Q: What does r²SCAN+U give for a (112)-oriented surface of tetragonal SrTiO3 in I4/mcm, #140?
A: The surface formation energy is 1.32 J/m².

Task: estimate the r²SCAN result for Fe3C in P6322.
Answer: net spin moment 1.75 μ_B/atom
When Fe3C (cementite, Pnma) is measured, the saturation moment per atom is 1.2 μB (291 K, average per Fe atom at 18 C).

Q: What does DD-r²SCANH give for rhombohedral Dy9Al5S21 in R3, #146 (remark: 4f levels left out)?
A: The computed E_gap is 3.75 eV.

Q: What does HSE06 give for NbO(AsO4) in P4/n (temperature: 300)?
A: The c-axis lattice thermal conductivity at 300 K from the Boltzmann transport equation with HSE06 is 4.45 W m⁻¹ K⁻¹.

Q: What does r²SCAN+rVV10 give for cubic BiNiTe in P2_13, #198?
A: The ΔH_f is -0.17 eV/atom.

Q: What does the Boltzmann equation for a metal (r²SCAN, scaled by Ziman's formula, with PBEsol's spin-orbit correction) give for orthorhombic BaIrIn2 in Cmcm, #63?
A: The r2SCAN Ziman electron-phonon resistivity at 77 K, SOC-corrected where applicable is 10.20 μΩ·cm.

Task: estimate the HSE06 with spin-orbit coupling result for trigonal HgCdS2 in P3m1, #156.
Answer: difference between the direct and fundamental band gaps (HSE06+SOC) 0.00 eV and E_g(HSE06) − E_g(HSE06+SOC) 0.01 eV

Task: estimate the r²SCAN result for monoclinic RuAsTe in P2_1/c, #14.
Answer: mass per unit volume 8.43 g/cm^3, E_compound − E_competing phases -50 meV per atom and cohesive energy E_c 4.29 eV/atom
As measured, it has a density of 8.58 g/cm³ (arsenopyrite type, 298 K, X-ray density).